Task: estimate the transition-state theory on optB88-vdW//r2SCAN+rVV10 result for dicarbonyl(cyclopentadienyl)(ethyl)ruthenium adsorbed on AlN(0001) with 0.75 ML NH₂ + 0.25 ML NH₃ on the surface Al atoms (1.00 nm² cell) (remark: not checked against measurements; the polar slab has an unscreened field).
Answer: Arrhenius E_des for intact molecular desorption at 250 °C 0.64 eV, log10 k_des (k_des in s⁻¹) for desorption of the intact molecule at 150 °C 10.1, log10 k_des (k_des in s⁻¹) for desorption of the intact molecule at 250 °C 11.6 and log10 k_des (k_des in s⁻¹) for desorption of the intact molecule at 350 °C 12.6

Q: What does HSE06 (relaxed in HSE06) give for O at an interstitial site in amorphous In-Ga-Zn oxide (In:Ga:Zn = 3:1:1 at. ratio) (at a site where it rests at charge 0 as a peroxide ion, with O bonded to In at 2.19 Å, In at 2.24 Å, and O bonded to Zn at 2.05 Å, In at 2.21 Å, In at 2.22 Å) (remark: a learned potential made the glass; not checked against measurements, and a related check on crystals missed; one site in one model)?
A: The effective U of the defect is -0.59 eV.

Q: What does r2SCAN+rVV10 give for the 180° wall between polar domains on the (11-20) plane of wurtzite CuI (the armchair inversion boundary, at +3% biaxial strain across the polar axis) (remark: this method missed its lab check)?
A: The expansion perpendicular to the domain wall is -6 pm.

Task: estimate the r2SCAN-D4//ωB97X-D3(BJ) result for the gas-phase oxidative addition Ir(MeCp) + HCl → IrH(MeCp)Cl (remark: the same calculation in ωB97M-V missed its lab check on transition metals' reaction enthalpies; strong spin-orbit coupling is left out).
Answer: H(products) − H(reactants) at 298 K -355.0 kJ/mol

Task: estimate the ωB97M-V//ωB97X-D3(BJ) result for the gas-phase Cl-loss channel [BCl₂]⁺ → [BCl]⁺ + Cl (remark: not checked against measurements).
Answer: D(0 K) 6.11 eV

Task: estimate the DFT-PBEsol result for the Si-doped Σ9 (221)[1-10] symmetric tilt grain boundary in fcc Cu (1.3 solute atoms per nm²) (remark: the same calculation in r2SCAN missed its lab check).
Answer: energy change on moving the solute from its most stable bulk Cu site to the most stable segregation site (negative if bound) -0.23 eV

Q: What does DLPNO-CCSD(T)/CBS//B3LYP-D4 plus ωB97M-V/SMD solvation give for the aqueous reaction SiHF3 + H2O2 → H2O + SiF3(OH) (undissociated molecules at 1 mol/L in pure water, no explicit solvent) (remark: checked against only a few measurements)?
A: The ΔG of reaction (25 °C) is -455.8 kJ/mol.

Task: estimate the r2SCAN+rVV10 result for Sc-doped wurtzite GaN with Sc on 41.7% of cation sites ((0001) film at -3% biaxial strain, one quasi-random Ga28Sc20N48 cell).
Answer: V/N_cation 24.26 Å^3, c-to-a ratio 1.658, average internal parameter u 0.3754 and average in-plane stress (positive = tensile, negative = compressive) -8.7 GPa